Simulation summary

crystal & system & theory & remark & thermochemical threshold at 0 K [eV] \\
\hline
the gas-phase dissociative electron attachment e⁻ + TeH(SMe) → TeH⁻ + SMe & - & CCSD(T)//ωB97X-D3(BJ) & not checked against measurements & 0.02 \\
gas-phase negative ion formation via e⁻ + IrF$_3$Cl → IrF$_2$Cl + F⁻ & - & B2GP-PLYP-D3(BJ)//ωB97X-D3(BJ) & not checked against measurements & 0.07 \\
the gas-phase ion-pair formation e⁻ + In(OAc)3 → In(OAc)2⁺ + OAc⁻ + e⁻ & - & B2GP-PLYP-D3(BJ)//ωB97X-D3(BJ) & not checked against measurements & 7.89 \\
ion-pair production in the gas phase (e + NbF$_3$ → NbF$_2$⁺ + F⁻ + e) & - & r2SCAN-D4//ωB97X-D3(BJ) & not checked against measurements; a ground state's spin is unsure & 10.74 \\
the gas-phase dissociative ionization e⁻ + Si(O)Me2 → SiMe2⁺ + O + 2 e⁻ & - & PBE0-D3(BJ)//ωB97X-D3(BJ) & not checked against measurements & 14.04 \\
gas-phase electron–CF3OCHF2 collision process yielding the CF3OCF2⁺ fragment ion, a neutral H atom and 2 free electrons & parent molecule: difluoromethyl trifluoromethyl ether & B2GP-PLYP-D3(BJ)//ωB97X-D3(BJ) & this method's mean absolute error is over its lab check's limit & 12.50 \\
the gas-phase dissociative ionization e⁻ + SnCl3(NH2) → SnCl3 + NH2⁺ + 2 e⁻ & - & ωB97M-V//ωB97X-D3(BJ) & not checked against measurements & 14.13 \\
the gas-phase dissociative electron attachment e⁻ + GeBrI3 → GeI3⁻ + Br & - & r2SCAN-D4//ωB97X-D3(BJ) & not checked against measurements & -0.79 \\